Computed values

NaInI$_4$ (10-3) in P2$_1$/c, Na$_{0.5}$I (out of NaInI$_4$) termination above Na$_{0.5}$InI$_3$ (out of NaInI$_4$) and NaInI$_4$ by r2SCAN+rVV10 → computed gap at face 2.71 eV
CuMg(SeO$_4$)$_2$ (001) in P2$_1$/c, O termination above O, Se, O and O by DFT-r2SCAN → computed gap at face 0.86 eV
cubic ZnIn$_2$S$_4$ (211) in Fd-3m, a half layer of InS$_2$ termination above ZnInS$_2$ by DFT-r2SCAN → computed gap at face 0.29 eV
BaTa$_2$O$_6$ (100) in Pbam, O termination above O and O by DFT-r2SCAN → computed gap at face 3.16 eV
Cu2(PO4)F in C2/c, (10-1) surface, ending in O over CuO by DFT-r2SCAN → computed gap at face 0.94 eV
Y4Mo4O11 in Pbam, (010) surface, ending in Y over Y and 4 O by r2SCAN+U → computed gap at face 0.62 eV
SrZnTi$_2$O$_6$ (110) in C2/c, O termination above Sr by DFT-r2SCAN → computed gap at face 3.75 eV
BaAgP$_3$O$_9$ (011) in P2$_1$2$_1$2$_1$, BaO termination above O by DFT-r2SCAN → computed gap at face 3.73 eV
Nb3Se5Cl7 in P21/m, (10-1) surface, ending in 3 Se over Cl by r2SCAN+rVV10 → computed gap at face 1.25 eV
La$_2$MgIrO$_6$ (11-3) in P2$_1$/c, O termination above 3 O by DFT-r2SCAN → computed gap at face 0.29 eV
CaGaO(BO$_3$) in Ccc2, (110) slab, Ca termination above O and B by DFT-r2SCAN → computed gap at face 4.38 eV
BiMnVO$_5$ (100) in P-1, BiO termination above O by r2SCAN+U → computed gap at face 1.93 eV
Ag(AsF$_6$)F (010) in Pnma, 2 F termination above AgAsF$_3$ by DFT-r2SCAN → computed gap at face 1.06 eV
Cs3SmP2S8 in P2_1/c, (101) facet, outermost layer Cs (out of CsS), subsurface a half-occupied layer of S, S, S (out of CsS), CsS, 2 P (out of CsP2S), CsS (out of CsP2S), Sm, 2 S, Cs (out of CsS), 2 S, a half-occupied layer of S, S, S (out of CsS) and 2 S by r2SCAN+rVV10 (remark: 4f levels left out) → computed gap at face 2.30 eV
KAlAs$_2$O$_7$ (1-10) in P-1, 2 O termination above 2 O and Al by DFT-r2SCAN → computed gap at face 3.79 eV
Ca$_2$CrN$_3$ (110) in P-1, Ca termination above N by DFT-r2SCAN → computed gap at face 1.02 eV
Ba$_2$OTe (100) in P4/nmm, Ba$_2$OTe termination above Ba$_2$OTe by r2SCAN+rVV10 → computed gap at face 1.81 eV
Ba$_2$HfSnO$_6$ (311) in Fm-3m, a half layer of Sn termination above BaO$_3$ by DFT-r2SCAN → computed gap at face 3.86 eV
post-perovskite CaPtO$_3$ (100), CaPtO$_3$ termination above CaPtO$_3$ by DFT-r2SCAN → computed gap at face 0.00 eV
Li4GeO4 in Cmcm, (221) surface, ending in half a plane of Li over Li, 2 O (out of LiO2), Li (out of LiO2), O, Li, GeO, half a plane of Li and GeO by DFT-r2SCAN → computed gap at face 4.14 eV
two-layer pseudowollastonite (CaSiO$_3$) in C2/c, (11-1) slab, O termination above SiO, O and Ca by DFT-r2SCAN → computed gap at face 4.59 eV
spinel MnSc$_2$Se$_4$ (110), a half layer of Sc termination above Se by DFT-r2SCAN → computed gap at face 0.74 eV
α-NaAlH$_4$ (001), 2 H termination above NaAl by DFT-r2SCAN → computed gap at face 5.21 eV
Ag2FeGeSe4 in Pmn21, (010) surface, ending in Ag2Se2 over FeGeSe by DFT-r2SCAN → computed gap at face 0.56 eV